Computed values

We ran r2SCAN+rVV10 on a polar o-phase (Pca21) Hf0.5Zr0.5O2 (110) film with 7 layers of metal ions and vacuum on both sides (polar axis c, Hf and Zr in alternate planes, bare) (remark: not checked against measurements; the k-mesh can miss a band edge) and found that its EA (bulk band edge, higher-vacuum-level surface) is 1.71 eV and its χ (bulk CBM, lower-E_vac side) is 1.57 eV.
We ran one-shot HSE06 on r2SCAN+rVV10 orbitals and geometries on an isolated TiO2(100) slab of 8 cation layers cleaved from bulk anatase (I41/amd) (2×1 cell, with 10 H2O taken up on each face per 72 Å² cell) (remark: not checked against measurements; some molecules are loosely bound and turn easily; sensitive to the arrangement of H; one-shot gaps come out too wide in this compound; the k-mesh can miss a band edge) and found that its E_vac − E_CBM(bulk) averaged over both faces is 3.02 eV.
We ran one-shot HSE06 on r2SCAN+rVV10 orbitals and geometries on a polar o-phase (Pca21) HfO2 (101) film with 8 layers of metal ions and vacuum on both sides (polar axis c, at +3% biaxial strain, bare) (remark: not checked against measurements; it may have no barrier to the lower form; only metastable; the k-mesh can miss a band edge) and found that its electron affinity (EA) based on the bulk conduction band edge, on the face with positive polarisation charge is 0.56 eV and its χ (bulk CBM, P⁻ surface) is 2.02 eV.
We ran HSE06 on r2SCAN+rVV10 geometries on a free-standing (101) film of 7 cation layers cut from non-polar orthorhombic (Pbcn) ZrO2 (indexed on a 5.0 × 5.6 × 5.2 Å cell, bare) (remark: not checked against measurements; the Pbcn crystal isn't quite a minimum; the k-mesh can miss a band edge) and found that its EA (bulk band edge, higher-vacuum-level surface) is 1.33 eV and its χ (bulk CBM, lower-E_vac side) is 0.67 eV.